crystal & symmetry & case & method & remark & result \\
\hline
Ca6NiSb2 & P-62m & (10-10) surface, 7.1 Å film & DFT-PBEsol & - & DOS near E_F (about ±0.2 eV) 0.573 states/eV per atom \\
Sc3Ir2In3 & - & (10-10)-oriented film, approximately 13 Å thick, indexed in the ordered unit cell, with Mg on the outermost Sc sites & DFT (r2SCAN) & - & DOS near E_F (about ±0.2 eV) 0.600 states/eV per atom \\
InAl2 & #164 & - & DFT (r2SCAN) & - & DOS near E_F (about ±0.2 eV) 0.406 states/eV per atom; average electron speed at the Fermi level 13.59 10⁵ m/s \\
MnAlSi & P4/nmm & (001) surface, 5.7 Å film & DFT-PBEsol & - & DOS near E_F (about ±0.2 eV) 0.747 states/eV per atom; spin polarisation near the Fermi level -22.56 %; maximum local spin moment 1.640 μ_B \\
ScTi2N2 & #71 & (010) face, 4.1 Å slab & DFT (r2SCAN) & - & DOS near E_F (about ±0.2 eV) 0.718 states/eV per atom \\
Ta3Mo & #51 & (100) face, 9.2 Å slab & DFT (LDA) & - & DOS near E_F (about ±0.2 eV) 1.075 states/eV per atom \\
InSb2Se & #160 & - & HSE06+D3(BJ) & - & DOS near E_F (about ±0.2 eV) 0.341 states/eV per atom; average electron speed at the Fermi level 6.493 10⁵ m/s \\
FePdAl2 & #123 & (110) face, 8.3 Å slab & AM05 & - & DOS near E_F (about ±0.2 eV) 0.741 states/eV per atom; spin polarisation near the Fermi level -36.42 %; maximum local spin moment 1.613 μ_B \\
Fe3PtNi2 & P4/mmm & (110) surface, 5.5 Å film & HSEsol & - & DOS near E_F (about ±0.2 eV) 0.386 states/eV per atom; maximum local spin moment 3.473 μ_B \\
Rh2Ni3 & #166 & (10-11) face, 4.5 Å slab & DFT-PBEsol & - & DOS near E_F (about ±0.2 eV) 2.027 states/eV per atom; spin polarisation near the Fermi level -39.32 %; maximum local spin moment 0.741 μ_B \\
ordered W0.5Mo0.5Ge2 & #123 & (110) face, 4.7 Å slab & DFT (r2SCAN) & - & DOS near E_F (about ±0.2 eV) 0.637 states/eV per atom \\
Ti2CF2 & P-3m1 & sheet, 1 layer & DFT (r2SCAN) & - & DOS near E_F (about ±0.2 eV) 0.354 states/eV per atom \\
Ti3Pd3Ge2Si & #189 & - & DFT (r2SCAN) & - & DOS near E_F (about ±0.2 eV) 0.420 states/eV per atom \\
LaIrGe & #194 & (11-20) face, 6.4 Å slab & r2SCAN+SOC & - & DOS near E_F (about ±0.2 eV) 0.957 states/eV per atom \\
Ti2TaIr & #123 & - & HSE03 & - & DOS near E_F (about ±0.2 eV) 0.614 states/eV per atom; average electron speed at the Fermi level 4.765 10⁵ m/s \\
MgRhNiIn & #216 & (110) face, 6.6 Å slab & DFT (r2SCAN) & - & DOS near E_F (about ±0.2 eV) 0.426 states/eV per atom \\
beta-MoGe2 & I4/mmm & (100) surface, 9.9 Å film & DFT-PBEsol & - & DOS near E_F (about ±0.2 eV) 0.580 states/eV per atom \\
Ti3CuAl2 & #10 & (001) face, 20.5 Å slab & DFT (r2SCAN) & - & DOS near E_F (about ±0.2 eV) 1.038 states/eV per atom \\
Ti2Cu3Si & #194 & (10-10) face, 4.2 Å slab & hybrid DFT (HSE06) & - & DOS near E_F (about ±0.2 eV) 0.358 states/eV per atom; spin polarisation near the Fermi level 1.95 % \\
NiFe & - & (110) film, about 10 Å thick ({110} on the underlying cubic axes), with Mn for the outermost Fe & DFT (r2SCAN) & - & DOS near E_F (about ±0.2 eV) 0.562 states/eV per atom; spin polarisation near the Fermi level -55.88 %; maximum local spin moment 4.095 μ_B \\
MgHfAs2 & - & (11-20)-oriented film, approximately 8 Å thick, indexed in the ordered unit cell, with Bi on the outermost As sites & TASK & - & DOS near E_F (about ±0.2 eV) 0.270 states/eV per atom \\
BaLa3 & - & (11-20)-oriented film, ≈11 Å thick, Ba → Ca substitution at the outermost Ba sites & hybrid DFT (HSE06) & - & DOS near E_F (about ±0.2 eV) 1.265 states/eV per atom \\
CoCu3 & #12 & - & DFT (r2SCAN) & - & DOS near E_F (about ±0.2 eV) 0.451 states/eV per atom; average electron speed at the Fermi level 5.066 10⁵ m/s; spin polarisation near the Fermi level -38.73 %; maximum local spin moment 1.941 μ_B \\
Sr4Mg3Ag & P4/mmm & (110) surface, 5.7 Å film & HISS & doubtful & DOS near E_F (about ±0.2 eV) 0.833 states/eV per atom \\